{"compound": "Ge5 Si2 Sn1", "space_group": "Pmm2, No. 25", "system": "neutral Vac_{Sn} center, 32-atom cell, from the pure elements", "method": "PBEsol", "defect formation enthalpy ΔH_f [eV]": 2.54}
{"compound": "Ag3BrI2", "space_group": "Imm2", "method": "PBEsol", "harmonic mean of the directional hole effective masses [m_0]": 0.401, "Voigt–Reuss–Hill shear modulus [GPa]": 5.64, "isotropic Young's modulus in the Voigt–Reuss–Hill (VRH) scheme [GPa]": 16.05, "Poisson's ratio from the Hill-averaged bulk and shear moduli": 0.423, "polycrystalline P-wave velocity [km s⁻¹]": 2.721}
{"compound": "rubidium hexachlorohafnate", "system": "(10-11) film, about 12 Å thick ({111} on the underlying cubic axes), with K for the outermost Rb", "method": "HSE12", "remark": "doubtful: the cells may differ in a second way, such as a distortion that only some of them made, so their differences needn't come from the stated change", "calculated energy band gap [eV]": 6.13}
{"compound": "Pb3CdTe4", "space_group": "R-3m", "system": "(11-20) surface, 6.7 Å film", "method": "PBEsol", "EA [eV]": 4.34}
{"compound": "Al5PSb4", "space_group": "Cm", "system": "As substituting for P, 1 in 5", "method": "r²SCAN", "a [Å]": 7.388, "unit-cell edge length b [Å]": 21.39, "c [Å]": 4.270, "mean distance between the dopant and its 4 nearest neighbours [Å]": 2.510, "per-atom volume change ΔV/V_0 [%]": 0.440}
{"compound": "Sc2Hf2Co3", "space_group": "R-3m", "system": "(0001) surface, 14.0 Å film", "method": "PBEsol", "surface energy per unit area [J m⁻²]": 1.62}
{"compound": "In2Al2AsSb3", "space_group": "P1", "system": "neutral As-on-Sb antisite (next to 3 Al and 1 In), 32-atom cell, from the pure elements", "method": "r²SCAN", "defect formation enthalpy ΔH_f [eV]": -0.46}
{"compound": "Au4 Pd3", "space_group": "Immm, No. 71", "method": "PBEsol", "density of states within about 0.2 eV of the Fermi energy [states/eV per atom]": 0.519, "Voigt–Reuss–Hill shear modulus [GPa]": 47.78, "isotropic Young's modulus in the Voigt–Reuss–Hill (VRH) scheme [GPa]": 132.1, "Poisson's ratio from the Hill-averaged bulk and shear moduli": 0.383, "polycrystalline P-wave velocity [km s⁻¹]": 3.901, "polycrystalline transverse sound velocity [km s⁻¹]": 1.700}
{"compound": "L10 FeNi(110) surface", "space_group": "P4/mmm, No. 123", "system": "3.5 Å film", "method": "PBEsol", "total magnetic moment per atom [μB/atom]": 1.78}
{"compound": "Cs2SrZn2Se4", "space_group": "C2/m", "system": "(010) surface, 4.2 Å film", "method": "HSE06", "average nearest-neighbor distance [Å]": 2.660, "film thickness (nucleus to nucleus) [Å]": 3.168, "shortest nearest-neighbor distance [Å]": 2.299}
{"compound": "Heusler ZrAu2In", "space_group": "Fm-3m", "system": "neutral H interstitial, 32-atom cell", "method": "PBEsol", "density of states within about 0.4 eV of the Fermi energy [states/eV per atom]": 0.391}
{"compound": "As1 Fe3", "space_group": "Pm-3m, No. 221", "method": "LDA", "remark": "doubtful; without LO-TO splitting", "highest-frequency Γ mode without LO–TO splitting [cm⁻¹]": 279}
{"compound": "Hf1 N1 W1(11-20) surface", "space_group": "P3m1, No. 156", "system": "4.7 Å film", "method": "MS1", "remark": "doubtful: it includes the strain energy of another functional's geometry", "surface energy per unit area [J m⁻²]": 2.28}
{"compound": "Au1 Ba1 Mg2 Zn1", "space_group": "I4mm, No. 107", "method": "PET-OMat-S (machine-learned potential)", "Voigt–Reuss–Hill shear modulus [GPa]": 12.97, "isotropic Young's modulus in the Voigt–Reuss–Hill (VRH) scheme [GPa]": 34.97, "C11 [GPa]": 46.48, "C12 [GPa]": 34.10, "C13 [GPa]": 32.27, "C33 [GPa]": 54.41}
{"compound": "C2 Ca1 Co1 Fe1(100) surface", "space_group": "I-4m2, No. 119", "system": "10.2 Å film", "method": "MACE-MPA-0 (machine-learned potential)", "surface energy per unit area [J m⁻²]": 1.85}
{"compound": "Sn2TiO4", "space_group": "P42/mbc", "system": "Cd substituting for Ti, 1 in 4", "method": "DD-r²SCANH", "remark": "doubtful", "net μ_spin per cell [μB]": 0.001}
{"compound": "L12 titanium trialuminide", "system": "Nb_{Ti} center, 1 in 8", "method": "PBEsol", "density of states within about 0.4 eV of the Fermi energy [states/eV per atom]": 0.562}
{"compound": "Ga1 O8 Ru1 Sr4", "space_group": "Cmmm, No. 65", "method": "r²SCAN", "remark": "not the ground state", "maximum local spin moment [μB]": 1.994}
{"compound": "AuBi", "space_group": "Fm-3m", "system": "(110) surface, 6.2 Å film", "method": "HISS+SOC", "remark": "doubtful", "density of states within about 0.2 eV of the Fermi energy [states/eV per atom]": 0.422}
{"compound": "Co3 Fe1 Ge1", "space_group": "Cmcm, No. 63", "method": "LDA", "total magnetic moment per atom [μB/atom]": 1.23}
{"compound": "Ir3 Si1", "space_group": "I4/mcm, No. 140", "system": "Rh_{Ir} center (13-fold site), 1 in 24", "method": "r²SCAN", "substitution energy [eV]": -0.14}
{"compound": "Ti5Fe4Ga", "space_group": "P4/mmm", "system": "neutral Ga vacancy, 40-atom cell", "method": "WC", "density of states within about 0.4 eV of the Fermi energy [states/eV per atom]": 0.639}
{"compound": "Mg3La4Y", "space_group": "P4/mmm", "system": "Ba substituting for La (13-fold site), 1 in 16", "method": "HSE06", "remark": "doubtful: it includes the strain energy of another functional's geometry", "substitution energy [eV]": 0.63}
{"compound": "Pt2 S1 Se7 Sn2", "space_group": "Cm, No. 8", "method": "HSE06", "calculated energy band gap [eV]": 1.02}